Ho2Th [P-3m1] by r2SCAN meta-GGA => density 9.91 g/cm³
LaNiSb [F-43m] by derived from the RPA on a second structure type (on r2SCAN's orbitals) => unsigned energy difference vs. the ZrBeSi-type structure (RPA) 21 meV/atom
Hf3Te2 [I4/mmm] by r2SCAN+D4 => net magnetic moment μ 0.00 Bohr magnetons per atom
Ca2Pt2Ge (010) [Fdd2] by r2SCAN meta-GGA => surface formation energy 1.07 J/m^2
In2AsP [P-4m2] by HSE06 hybrid DFT => theoretical minimum direct band gap 0.82 eV
InGeTe [R-3m] by r2SCAN+rVV10 => volume 31.1 Å3/atom
TiGe (211) [Pnma] by r2SCAN meta-GGA => work function 4.11 eV
SnI2Cl2 (110) [C2/c] by r2SCAN+rVV10 => surface formation energy 0.11 J/m^2
Ti2Cu2Be15 [R-3m] by r2SCAN meta-GGA => net magnetic moment μ 0.00 Bohr magnetons per atom
K3Mg2Cl7 [I4/mmm] by r2SCAN meta-GGA => shear modulus 15 GPa, modulus of elasticity 37 GPa
fresnoite-type K2V3O8 by r2SCAN+DMFT at 600 K => magnetic-ion share of the DMFT DOS at the gap edge where that share is smaller (0 if gapless or if a wide band sets the gap) 15 %
sodium indium double tungstate (NaInW2O8) [P2/c] by r2SCAN meta-GGA => density 7.10 g/cm³, formation energy with respect to competing phases -31 meV/atom, cohesive energy of the solid 5.78 eV per atom [measured: density = 7.01 g/cm³ (single crystal)]